Simulation summary

With hybrid DFT (HSE06), we obtain for orthorhombic Ge2ON2 (Cmc21) a net magnetization of 0.00 μ_B/atom.

With r²SCAN+rVV10, we obtain for tetragonal TiWRe (I4mm) an atomic volume of 15.3 Å³ per atom.

With hybrid DFT (HSE06), we obtain for AgCuZnSnTe4 (I-4) a Heyd–Scuseria–Ernzerhof (HSE06) bulk modulus B of 45 GPa, a shear modulus calculated with the HSE06 hybrid functional of 20 GPa and a Young's modulus E from the HSE06 hybrid functional of 52 GPa.

Calculations on hexagonal Mn10Ge3Si3 (P-62m) with DFT (r2SCAN) yield an E_form of -0.27 eV/atom.

Calculations on a neutral O monovacancy in tetragonal Y2Ge2O7 (P43212) (at the O-rich extreme) with DFT (r2SCAN) yield an E_form of 3.81 eV.

With DFT (r2SCAN), we obtain for a (041) slab of orthorhombic Rh5Al2As (Pbam) a work function φ of 4.81 eV.

With DFT-PBEsol, we obtain for tetragonal MgZnGe (P4/nmm) a mean energy for a set of vacant lattice sites of 0.30 eV.

Calculations on monoclinic Tl5Ag4Te4 (C2/m) with r²SCAN+rVV10 yield a theoretical density of 8.74 g cm⁻³, a decomposition energy (negative if stable) of 82 meV/atom, a crystal binding energy relative to isolated atoms of 2.82 eV/atom and an electronic density of states at the Fermi level N(E_F) of 0.17 per eV per atom.

Calculations on a (101) slab of orthorhombic BaSrBi3 (Pnna) with DFT (r2SCAN) (remark: on (101), N next to Ba and Sr, H to Bi and Sr) yield a r2SCAN activation energy for NH3 dissociation from the gas phase of 0.52 eV, a r2SCAN activation energy for dissociation of adsorbed NH3 of 1.34 eV and an E_TS(NH3 dissociation, r²SCAN) of 0.517 eV.

Calculations on BiSe2 (C2/m) with optB86b-vdW yield an atomic volume of 27.6 Å³ per atom.

With DFT (r2SCAN), we obtain for orthorhombic CaInCrS4 (Imma) a theoretical density of 3.49 g cm⁻³, a decomposition energy (negative if stable) of 105 meV/atom and a crystal binding energy relative to isolated atoms of 4.07 eV/atom.

Calculations on orthorhombic Mg6Ge2Si (Immm) with hybrid DFT (HSE06) yield an E_form of -0.28 eV/atom.

Calculations on a (11-20) slab of hexagonal Ta5Ge3B (P63/mcm) with r²SCAN+rVV10 yield an E_surf of 2.35 J m⁻².

With DFT (r2SCAN), we obtain for rhombohedral CaTi(BO3)2 (R-3) a clamped-ion permittivity ε_∞ computed with the r2SCAN functional of 3.81.

Calculations on Zr2SnSi3 (C2221) with DFT (r2SCAN) yield a B_0 of 121 GPa.

Calculations on AgAl3As2Te2 (P-4m2) with hybrid DFT (HSE06) yield a theoretical smallest direct gap of 1.64 eV.